Simulation summary

## clean p(2×2)-reconstructed Si0.5Ge0.5(100) surface with asymmetric dimers, C atom (bonded to 3 H and N; one of 8 alike) of intact adsorbed Hf(NMe2)4, adsorbed at an areal density of 0.82/nm²
PBEsol ΔSCF on r2SCAN+rVV10 geometries results
remark: not checked against measurements; one random arrangement of the alloy; a bond of the surface opens
core-level C 1s binding-energy shift (relative to C bonded to 3 H and N in gaseous Hf(NMe2)4, a mean over 8 such atoms): -0.09 eV

## single cobalt adatom on Mo(110) whose surface layer is a quarter Ga
r2SCAN+rVV10 results
remark: the added element's arrangement is assumed
distance to the nearest Mo atom (at the easiest hop's saddle): 2.31 Å
height above the clean surface's outermost atom (at the easiest hop's saddle): 1.66 Å
Bader charge (at the easiest hop's saddle): -0.10 e
magnitude of its Hirshfeld spin moment (at the easiest hop's saddle): 2.07 μB

## gas-phase protolysis RuCp2 + PH3 → Ru(PH2)Cp + CpH
ωB97X-D3(BJ) results
activation entropy at 298 K and 1 bar (from separated reactants, singlet path): -134.8 J/(mol K)
zero-point contribution to the activation enthalpy (from separated reactants, singlet path): -1.5 kJ/mol

## Pt2Si [I4/mmm], brittle cleavage parallel to the (110) crystallographic plane, fracture surfaces ending in Pt and Si layers respectively, originally 1.39 Å apart
DFT-r2SCAN results
density of broken bonds: 36.1 per nm²
longitudinal elastic stiffness along the plane's normal: 447 GPa

## GaN(0001):Cl (3 Cl per 4 top Ga), reaction Ga(acac)* + Cl* + Hacac(g) → Ga(acac)2* + HCl(g) at a top Ga atom (originally bonded to 3 N and 2 Cl), in-plane supercell area: 1.05 nm2
ωB97M-V//r2SCAN+rVV10 results
remark: not checked against measurements; a state may be metastable; the polar slab has an unscreened field
reaction energy of the ligand's uptake: 2.80 eV

## RuSi [Pm-3m], uniaxial tension along [100] superimposed on a constant hydrostatic pressure of 4 GPa, other stress components relaxed, stress and strain relative to the hydrostatic state
DFT-r2SCAN results
transverse strain (along [010], at 1% tensile strain): -0.2 %
transverse strain (along [010], at 2.5% tensile strain): -0.5 %
transverse strain (along [010], at 5% tensile strain): -1.0 %
transverse strain (along [010], at 7.5% tensile strain): -1.6 %

## outward migration of fluorine at the Ni/Si-terminated (010) surface of NiSi, lattice setting b < a < c, most weakly held atom of the F overlayer at 5.2 × 10¹⁴ atoms/cm² (3 per cell), the remaining atoms left on the surface, initial state the most stable site at depth 2.15–4.3 Å, final state the most stable site at depth ≤ 2.15 Å
RPBE on rescaled rev-vdW-DF2 geometries results
remark: not checked against measurements; a whole plane shifted sideways, so it may depend on the slab's size
overall barrier (without zero-point energy): 0.78 eV

## amorphous In-Zn oxide (In:Zn = 1:2), O atom (bonded to 1 In and 3 Zn; 2.72 Å from the defect) at an O vacancy holding one H (charge +1; as H on metal; the missing O was bonded to 1 In and 3 Zn; nearest metals Zn at 1.7 Å, In at 1.9 Å, Zn at 2.2 Å, Zn at 2.7 Å and In at 3.3 Å)
LAK on r2SCAN geometries results
remark: such values missed their lab check; a learned potential made the glass
quadrupole coupling C_Q of ¹⁷O: -3.44 MHz

## N-site-doped AlN (P63mc, [As]/([As]+[N]) = 2.78%, N_As = 1.3×10²¹ cm⁻³), periodic charge-neutral doping, pristine r2SCAN lattice constants, SOC not included
HSE06 on r2SCAN geometries results
remark: not checked against measurements
band velocity relative to the undoped band's (corrected for the array's band folding, conduction band, at the level that one electron per dopant would reach): 0.96
spectral weight kept by the unfolded band (conduction band, at the level that one electron per dopant would reach): 74 %
share of the band on As (conduction band, at the level that one electron per dopant would reach): 1.0 %
share of the band on the replaced atom before doping (conduction band, at the level that one electron per dopant would reach): 0.9 %

## zinc-blende InP [F-43m], H_i-V_P, charge +1, spin 1/2, about Cs symmetry, nucleus: P with 4 In at 2.55 to 2.56 Å, 6.46 Å from the atom with the most spin, mean of 2 alike
DFT-HSE06 results
remark: this charge is never the stable one
net spin on the atom (in its Voronoi cell): 0.015 electrons
net s spin on the atom (in its PAW sphere): 0.002 electrons
net p spin on the atom (in its PAW sphere): 0.007 electrons

## cyclo[CCH2CH2CHCHCH2CH2CH] adsorbed on Rh(100)
r2SCAN+rVV10//rev-vdW-DF2 results
remark: the same calculation in rev-vdW-DF2 missed its lab check
formation energy (against CH4(g) and H2(g)): 6.51 eV

## amorphous InGaZnO_x (In/Ga/Zn molar ratio 1/3/6), O atom (bonded to 1 Ga and 2 Zn; 3.93 Å from the defect) at interstitial H (charge -1; as a hydroxyl; nearest metals Zn at 2.4 Å, Ga at 2.4 Å, Ga at 2.6 Å, Ga at 2.8 Å and Zn at 3.1 Å)
DFT-r2SCAN results
remark: not checked against measurements; a learned potential made the glass; metals trap two of the electrons, and in HSE06 such forms are almost never as stable as charge +1; without the cell's charged background, about 0.2 eV higher per unit of positive charge; with the core hole its sign may differ
initial-state O 1s binding-energy shift (relative to its element's mean in the defect-free film): -0.08 eV
initial-state O 1s binding-energy shift (relative to the same atom without the defect): 0.07 eV

## cubic Y2O3 [Ia-3], Ca_Y center, charge -1, on the Y site with 6 O at 2.28 Å, atom: O with 3 Y at 2.21 to 2.30 Å and 1 Ca at 2.37 Å, 2.4 Å from the defect
r2SCAN ΔSCF results
remark: such values missed their lab check
core-level O 1s binding-energy shift (relative to the perfect crystal): -0.55 eV
initial-state part of the O 1s shift (relative to the perfect crystal): -0.56 eV
final-state (screening) part of the O 1s shift (relative to the perfect crystal): 0.01 eV

## formation of [Ce(C2H4NO2)(OH)(H2O)5]⁺(aq) from [Ce(C2H4NO2)(H2O)7]²⁺(aq) with release of H⁺ and H2O into solution, ligand, in any protonation state: glycinate
ωB97M-V/SMD//B3LYP-D4 with 12 explicit outer waters results
remark: this method missed its lab check; the method's mean absolute error on like measurements is 1.6 log units
pKa at 25 °C: 10.7
standard Gibbs energy of reaction at 25 °C: 60.8 kJ/mol

## diamond cubic Si, Ag_Si center, charge +1, spin 1, about Cs symmetry, nucleus: Ag with 4 Si at 2.47 to 2.54 Å, part of the defect, 2.49 Å from the atom with the most spin
PBEsol on HSE06 geometries results
remark: transition-metal guests' couplings missed their lab check; the ground state is unsure; the orbital term is left out, and may be large
isotropic ¹⁰⁷Ag hyperfine coupling a: 4.98 MHz
axial ¹⁰⁷Ag hyperfine coupling b (A∥ = a + 2b): 6.82 MHz

## metathesis reaction GaHF2 + AlH3 → GaH2F + AlH2F in the gas phase
PW6B95-D3(BJ)//ωB97X-D3(BJ) results
remark: not checked against measurements
reaction enthalpy at 298 K: -99.9 kJ/mol